Calculated properties

1. clean diamond(100)-(2×1) surface with symmetric dimers, surface C atom (bonded to 3 C, and to C of the adsorbate; 0.1 Å above the adsorbate-free surface's top heavy atom; one of 4 alike) beside intact adsorbed pyridine, surface coverage 0.99 nm⁻²: r²SCAN on r²SCAN+rVV10 geometries Bader charge on C in the ground state -0.03 e, net Bader charge of the core-ionized carbon atom, core-hole charge included -0.94 e, spread of initial-state C 1s binding-energy shifts over like sites (maximum minus minimum) 0.31 eV
2. Zn₂SnO₄ (P₄₁₂₂) with 12.5% of the Zn sites occupied by Mo (3.1×10²¹ cm⁻³), neutral dopant in a periodic supercell, site coordinated by 6 O, undoped r2SCAN lattice parameters, without SOC: LAK on r²SCAN geometries (remark: the same calculation in HSE06 missed its lab check) c-axis optical effective mass of the undoped host at the same electron density in the rigid-band approximation 0.566 m₀, optical mass tensor component normal to c for undoped host bands rigidly filled to the same electron density 0.579 m₀
3. a-InZnO (In:Zn = 5:1), O atom (bonded to 3 In and 1 Zn; 3.66 Å from the defect) at interstitial H (charge +1; as a hydroxyl; nearest metals In at 2.6 Å, In at 2.6 Å, In at 2.6 Å, In at 2.8 Å and In at 3.4 Å): HSE06 on r²SCAN geometries (remark: such values missed their lab check; a learned potential made the glass) ¹⁷O quadrupole coupling constant (C_Q) 2.80 MHz
4. near-interface Ge vacancy in GeO₂/Ge(001), 8.4 Å into the Ge from interface 2, at a site bonded to 4 Ge: HISS (remark: one site in one model; not converged with the cell's size; the same calculation in HSE06 missed its lab check) trap energy E_T − E_V for the 0/-1 transition, referenced to the Ge valence band 0.21 eV, trap energy E_T − E_V for the -1/-2 transition, referenced to the Ge valence band 0.44 eV, trap energy E_T − E_V for the -2/-3 transition, referenced to the Ge valence band 0.79 eV
5. a-GaZnO (Ga:Zn = 1:1), O atom (bonded to 1 Ga and 3 Zn; 3.20 Å from the defect) at an O vacancy holding one H (charge -1; as H on metal; the missing O was bonded to 2 Ga and 1 Zn; nearest metals Ga at 1.9 Å, Zn at 2.1 Å, Ga at 2.6 Å, Zn at 3.0 Å and Zn at 3.1 Å): DFT-r2SCAN (remark: such values missed their lab check; a learned potential made the glass; metals trap two of the electrons) ¹⁷O quadrupole coupling constant (C_Q) -2.24 MHz, quadrupolar asymmetry parameter η_Q 0.65
6. a Ge vacancy near the interface of SiO2 on Ge(001), 0.8 Å into the Ge from interface 1, at a site bonded to 2 Ge + 2 O: TASK (remark: one site in one model; a metastable level in HSE06; a nearby site is lower; a lower state of another sort isn't counted; includes a wider rearrangement of the stack; the carrier is trapped on other atoms nearby; not converged with the cell's size; the same calculation in HSE06 missed its lab check) trap energy E_T − E_V for the -1/-2 transition, referenced to the Ge valence band 0.53 eV
7. In atom inserted into amorphous HfO₂, charge state +2, averaged over the lowest-energy site in each cell: DFT-r2SCAN (remark: this method missed its lab check; a learned potential made the glass; charge or spin leaves the guest in some cells) nearest-neighbor distance of In 2.13 Å
8. bare hexagonal La2O3(0001), ordered monolayer of the alcohol C10H5F17O (R-OH → RO* + H*, R = 1H,1H,2H,2H-perfluorodecyl, H* on a surface anion), 2.49 molecules per nm², 1 per cell: rev-vdW-DF2 (remark: this kind of calculation missed its lab check; such changes were mostly too negative; includes a rearrangement of the surface) ΔΦ (vacuum level shift, no band bending) -1.10 eV
9. 4H-SiC, Va_C-Al_Si associate, lowest formation energy configuration for each q: DFT-HSE06 (remark: not checked against measurements) relaxation volume of the defect with charge +1, electron chemical potential at the VBM 1.9 Å³, ΔV_rel (q = +1, E_F = E_C) 2.3 Å³, change in formation energy per unit tensile biaxial strain in the (001) plane for charge state +1 with the Fermi level at the valence band maximum -95 meV/%, strain derivative of the defect formation energy under uniaxial tension along [100], charge state +1, Fermi level at the VBM -38 meV/%
10. a-In–Ga–Zn–O with cation ratio In:Ga:Zn = 10:1:1, 12 non-hydroxyl O atoms (those within 4 Å of the defect) at interstitial H (charge +1; as a hydroxyl; nearest metals In at 2.7 Å, In at 2.7 Å, In at 2.9 Å, Zn at 3.1 Å and In at 3.1 Å): DFT-r2SCAN (remark: not checked against measurements; a learned potential made the glass; without the cell's charged background, about 0.2 eV higher per unit of positive charge) initial-state contribution to the mean oxygen 1s binding-energy shift from the same atoms in the absence of the defect -0.01 eV
11. Al (space group Fm3̄m), random substitution of aluminum by nickel, 2.9 defects per 100 lattice sites, static lattice, directionally averaged: LDA + Kubo-Greenwood on PBEsol geometries residual resistivity ρ_0 4.3 uOhm cm, residual resistivity per unit defect concentration 1.5 μΩ cm per % of sites
12. C-type Y₂O₃, Si_Y-Si_Y associate, charge +1, spin 1/2, on the Y site with 6 O at a mean 2.28 Å and the Y site with 6 O at a mean 2.28 Å, about C1 symmetry, nucleus: Si with 4 O at 1.65 to 1.70 Å, part of the defect, 3.63 Å from the atom with the most spin: r²SCAN on HSE06 geometries (remark: this charge is never the stable one) N↑ − N↓ in the atom's Voronoi cell 0.001 electrons